DFT results

With LDA, we obtain for VSSe (P3m1, #156) an average DOS within approximately ±0.4 eV of the Fermi level of 0.652 states/eV per atom, a spin polarization around the Fermi energy of -7.50 % and a maximum atom-resolved spin moment of 0.668 Bohr magnetons.